DFT results

- bcc Mo(110) / bcc W(110) junction, listed from the bottom up, strained by up to 0.3%, each crystal's close-packed rows turned from the last one's by 32°: r²SCAN (remark: this method missed its lab check; an idealized interface) work of adhesion (between the lower Mo and the upper W) 5.32 J/m²
- fcc Ir(111) / L12 Al3Sc(111) junction, lower crystal first, 13:3 ratio of surface cells, max. strain 1.1%, 16° between close-packed directions of adjacent crystals: PBEsol (remark: the same calculation in r2SCAN missed its lab check; an idealized interface) work of adhesion (between the lower Ir and the upper Al3Sc) 4.39 J/m²
- bcc Mo(110) / δ-Ni2Si(010) junction, lower crystal first, 9:2 ratio of surface cells, max. strain 2.4%, 6° between close-packed directions of adjacent crystals: RPBE (remark: the same calculation in r2SCAN missed its lab check; an idealized interface) work of adhesion (between the lower Mo and the upper Ni2Si) 3.42 J/m²
- ZrN(001)/Rh(111) (rock-salt/fcc) heterostructure, lower crystal first, 3:5 ratio of surface cells, max. strain 1.2%, 14° between close-packed directions of adjacent crystals: r²SCAN (remark: this method missed its lab check; an idealized interface; it has moments that may be an artifact) work of adhesion (between the lower ZrN and the upper Rh) 2.89 J/m²
- interface between hcp Ti(0001) and bcc Mo(110), bottom → top, 14:15 surface cells, ε_max = 0.7%, close-packed rows ∥: PBEsol (remark: the same calculation in r2SCAN missed its lab check; an idealized interface) work of adhesion (between the lower Ti and the upper Mo) 5.24 J/m²
- the hcp Ru(0001) / δ-Ni2Si(010) junction, listed from the bottom up, matched at 11:2 surface cells, strained by up to 1.8%, each crystal's close-packed rows turned from the last one's by 1°: PBEsol (remark: the same calculation in r2SCAN missed its lab check; an idealized interface) work of adhesion (between the lower Ru and the upper Ni2Si) 4.57 J/m²
- fcc-Cu(111)/B20-RhSi(001) interface, lower crystal first, 15:4 ratio of surface cells, max. strain 2.4%, 6° between close-packed directions of adjacent crystals: r²SCAN (remark: this method missed its lab check; an idealized interface) work of adhesion (between the lower Cu and the upper RhSi) 2.25 J/m²
- coincidence interface of tetragonal MoSi2(110) with two sheets of graphene, cell matching 4:13, misorientation 13.9°, strain on graphene 2.1%/1.8%: rev-vdW-DF2 (remark: the same calculation in r2SCAN missed its lab check; an idealized interface) work of adhesion 0.42 J/m²
- CsCl-type NiAl(110) / NaCl-type TaN(111) (11 atomic planes, Ta-terminated) / CsCl-type NiAl(110) junction, bottom-to-top order, 8:11:8 commensurate interface supercell (surface cells per layer), max. strain 2.4%, layer-to-layer twist of close-packed rows 8°, then 8°: r²SCAN (remark: this method missed its lab check; an idealized interface; a layer is distorted or partly rebuilt; a lower structure may exist) work of adhesion (between the TaN and the upper NiAl) 4.05 J/m²
- W(110)/TiN(001)/W(110) stack (bcc W, 2 atomic planes of rocksalt TiN), bottom-to-top order, 15:12:15 commensurate interface supercell (surface cells per layer), max. strain 2.2%, layer-to-layer twist of close-packed rows 8°, then 8°: RPBE (remark: the same calculation in r2SCAN missed its lab check; an idealized interface) work of adhesion (between the TiN and the upper W) 1.63 J/m²
- L12 Al3Sc(111) / 11 atomic planes of N-terminated rock-salt TiN(111) / L12 Al3Sc(111) junction, bottom to top, 1:4:1 surface-cell matching, strain up to 2.3%, close-packed rows parallel, leads aligned: PBEsol (remark: the same calculation in r2SCAN missed its lab check; an idealized interface) work of adhesion (between the TiN and the upper Al3Sc) 5.13 J/m²
- Al-terminated θ-CuAl2(110) / 7 atomic planes of Ta-terminated rock-salt TaN(111) / Al-terminated θ-CuAl2(110) junction, bottom-to-top order, 3:7:3 commensurate interface supercell (surface cells per layer), max. strain 2.1%, layer-to-layer twist of close-packed rows 17°, then 17°: PBEsol (remark: the same calculation in r2SCAN missed its lab check; an idealized interface; a lower structure may exist) work of adhesion (between the TaN and the upper CuAl2) 2.99 J/m²
- coherent interface of Al(111) with Ti-terminated TiN(111), lattices matched 1:1 by surface cells, in-plane rotation 0°, TiN lattice strained to fit by -5.6% and -5.6%: r2SCAN+rVV10 (remark: the same calculation in r2SCAN missed its lab check; an idealized interface; the partner is strained, as a thick film wouldn't be) work of adhesion 4.59 J/m²
- Al-terminated θ-CuAl2(110) / 7 atomic planes of N-terminated rock-salt TiN(111) / Al-terminated θ-CuAl2(110) junction, bottom-to-top order, 7:19:7 commensurate interface supercell (surface cells per layer), max. strain 1.8%, layer-to-layer twist of close-packed rows 10°, then 10°: PBEsol (remark: the same calculation in r2SCAN missed its lab check; an idealized interface; a layer is distorted or partly rebuilt; a lower structure may exist) work of adhesion (between the TiN and the upper CuAl2) 2.99 J/m²
- Mo/TaN/Mo trilayer of bcc Mo(110) and Ta-terminated rock-salt TaN(111), 15 atomic planes thick, bottom-to-top order, 6:5:6 commensurate interface supercell (surface cells per layer), max. strain 0.9%, layer-to-layer twist of close-packed rows 19°, then 19°: r²SCAN (remark: this method missed its lab check; an idealized interface; a layer is distorted or partly rebuilt) work of adhesion (between the TaN and the upper Mo) 5.23 J/m²
- bcc-Ta(110)/hcp-Ru(0001) interface, layer sequence from the bottom, lattice-matched with 9:11 surface cells, maximum strain of 0.1%, close-packed rows rotated 5° from the crystal below, about 25% of atoms randomly exchanged between the two boundary planes, most stable of 3 small samples: RPBE (remark: the same calculation in r2SCAN missed its lab check; the mixing is imposed, and needn't be stable) work of adhesion (between the lower Ta and the upper Ru, including the energy of unmixing) 5.05 J/m²